DFT results

[r2SCAN] Hg2GeO4 (space group Fddd): electron effective mass along c = 0.25 m₀, electron effective mass along the a axis = 0.57 m₀, electron effective mass along [010] = 0.68 m₀
[r2SCAN] BaCu2(AsO4)2 (space group P21/c): effective electron mass at 18° to the a direction = 10 m₀, electron effective mass along [010] = 11 m₀, electron mass 18° off the ab-plane normal = 14 m₀
[r²SCAN+rVV10] NH4Mg(HSO4)(SO4)·2H2O (space group P-1): electron m* at 12° relative to [101] = 0.51 m₀, me* at 20° from b = 0.54 m₀, effective electron mass at 22° to the a* axis = 0.55 m₀
[r²SCAN+U+rVV10] Cs3VCl7 (space group P4/mbm): me* (∥ ab) = 7.3 m₀, electron effective mass along c = 3.1 m₀
[r2SCAN] KPdPuS3 (space group Cmcm): electron effective mass along the a axis = 3.2 m₀, electron effective mass along c = 8.0 m₀
[r²SCAN+rVV10] C16H22N2 (space group P-1): electron m* at 13° relative to [110] = 2.7 m₀, electron m* at 23° relative to [1−10] = 5.5 m₀, electron mass 13° off the ab-plane normal = 24 m₀
[r2SCAN] Li3LaP2 (space group P-3m1): me* (∥ ab) = 0.35 m₀, electron effective mass along c = 0.49 m₀
[r2SCAN] Rb3AgGe4 (space group Pmmn): electron effective mass along c = 0.43 m₀, electron effective mass along the a axis = 0.69 m₀, electron effective mass along [010] = 0.70 m₀
[r²SCAN+U] Sc3WO7 (space group C2221): electron effective mass along c = 1.1 m₀, electron effective mass along [010] = 1.7 m₀, electron effective mass along the a axis = 2.1 m₀
[r2SCAN] BaFeCd2H8 (space group P-3m1): me* (∥ ab) = 0.92 m₀, electron effective mass along c = 0.51 m₀
[r2SCAN] NaSc(HPO4)2 (space group Cc): effective electron mass at 15° to the a* axis = 23 m₀, electron effective mass along [010] = 32 m₀
[r2SCAN] DyTa7O19 (space group P-6c2): me* (∥ ab) = 6.7 m₀, electron effective mass along c = 1.4 m₀
[r2SCAN] LiNpSb2O8 (space group Cmmm): electron effective mass along c = 0.80 m₀, electron effective mass along the a axis = 1.2 m₀, electron effective mass along [010] = 5.8 m₀
[r2SCAN] BaAuSeF (space group Cmme): electron effective mass along [010] = 0.26 m₀, electron effective mass along the a axis = 0.94 m₀, electron effective mass along c = 1.7 m₀
[r²SCAN+U] Bi2NiHfO6 (space group P21/c): electron mass 16° off the ab-plane normal = 0.91 m₀, electron effective mass along [010] = 0.99 m₀, effective electron mass at 16° to the a direction = 1.3 m₀
[r²SCAN+rVV10] tolbachite (copper(II) chloride): effective electron mass at 29° to the a* axis = 3.0 m₀, electron effective mass along [010] = 7.3 m₀